First-principles data

With v2-sregTM, we obtain for the half-Heusler YbPdBi (110) surface (film 11.7 angstroms in thickness) a work function of 3.88 eV. Calculations on the point defect Si(O) in SrRu2O6 (space group P-31m) (5.56% Si doping) with PBEsol+SOC (remark: doubtful: a missing or small moment may come from starting with too little spin, or none) yield a net spin moment of the cell of 0.027 μB, a largest spin moment on one atom of 0.065 μB and a largest orbital moment on one atom, in size of 0.003 μB. Calculations on the point defect As(P) in Y2PTe (space group R-3m) (14.3% As doping) with r2SCAN-L yield a density of states within about 0.4 eV of the Fermi level of 0.372 states/eV per atom. With PBEsol, we obtain for the point defect Au(Ca) in K2NiF4-type calcium orthosilicate (site fraction 1/10) a calculated widest gap near the Fermi level of 2.455 eV and a calculated gap between filled and empty levels of 0.000 eV. Calculations on the (10-10) surface of Sr6AlSb2 (space group P-62m) (22.4 Å film) with optPBE-vdW yield a density of states within about 0.2 eV of the Fermi level of 0.659 states/eV per atom. Calculations on the point defect V(S)[0] (site 2 of 8) in WTiMo2S8 (space group P3m1) (vs. pure elements, 36 atoms/cell) with optB88-vdW (remark: doubtful: it includes the strain energy of another functional's geometry) yield a formation energy of 3.36 eV. Calculations on CdZn5Se4TeS (space group P3) with PBEsol (remark: doubtful) yield a mean electronic relative permittivity of 7.431 and a long-wavelength refractive index (mean over directions) of 2.726. Calculations on the HfVO4 (010) surface (space group P2/c) (film 10.2 angstroms in thickness) with r2SCAN+D3(BJ)-ATM yield a calculated band gap of 0.20 eV. With r2SCAN, we obtain for a film with its surfaces parallel to the (100) planes of RhPt2Zn (approximately 8 Å in thickness, {110}-oriented in the parent tetragonal frame, palladium in place of the outermost platinum) a density of states within about 0.2 eV of the Fermi level of 0.923 states/eV per atom. Calculations on the Ti2NbGe2 (100) surface (space group P4/mbm) (film 6.8 angstroms in thickness) with BEEF-vdW yield a surface energy of 2.26 J/m². Calculations on Sc2InGaO6 (space group R-3) with AM05 (remark: doubtful: it includes the strain energy of another functional's geometry) yield an energy of mixing from ScInO3 and ScGaO3 in the R-3 structure of 1.349 meV/atom. Calculations on CdPtRh2O6 (space group Cmmm) with r2SCAN yield a density of states within about 0.4 eV of the Fermi level of 0.611 states/eV per atom. With PBEsol, we obtain for Y3PdIn5 (space group P-62m) a calculated band gap of 0.00 eV. With GW (G0W0@r2SCAN), we obtain for the point defect Co(P) (site 1 of 5) in beryllium diphosphide (space group C2/c) (site fraction 1/48) (remark: doubtful: the step to a band edge, which was taken from another method's bands, may not hold here) a calculated widest gap near the Fermi level of 1.064 eV and a calculated gap between filled and empty levels of 1.064 eV. With MS2, we obtain for Sn5Si3C4Ge4 (space group Cm) (remark: doubtful: it includes the strain energy of another functional's geometry) a formation energy of 0.39 eV per atom. With r2SCAN, we obtain for the Zr3In2Al (110) surface (space group P4/mmm) (film 8.7 angstroms in thickness) a mean distance to the nearest neighbour of 3.010 Å, a distance between the film's outermost nuclei of 6.804 Å and a shortest distance between two atoms of 2.915 Å. Calculations on ZrTi6Sn4 (space group C2/m) with r2SCAN+SOC yield a density of states within about 0.4 eV of the Fermi level of 0.975 states/eV per atom. Calculations on the point defect Ta(V) (next to 4 Co, 6 Ga and 4 V) in V3Co2Ga2 (space group R-3m) (site fraction 1/12) with r2SCAN+rVV10 (remark: doubtful: it includes the strain energy of another functional's geometry) yield a substitution energy of 0.86 eV. Calculations on ScPt2Si2 (space group P4/nmm) with PBEsol yield a lowest optical phonon at the zone centre (negative if imaginary) of 60.20 cm⁻¹. With r2SCAN, we obtain for Ba2SrAu3O6 (space group C2/m) a formation energy of -1.49 eV per atom. Calculations on a (010)-oriented surface of potassium hexafluoroarsenate(V) (space group C2/m) (film 11.5 angstroms in thickness) with r2SCAN yield an ionization energy of 9.95 eV. With MACE-MPA-0 (machine-learned potential), we obtain for the Nb4InC2Bi (11-20) surface (space group P-6m2) (film 6.5 angstroms in thickness) a surface energy of 1.66 J/m². Calculations on the point defect Si(Ge) in Ba4GeTeI2 (space group P2/m) (site fraction 1/4) with MACE-MPA-0 (machine-learned potential) yield a substitution energy of 0.52 eV. With PBEsol+D3(BJ), we obtain for CaYSn2 (space group P4/mmm) a bulk modulus of 58 GPa.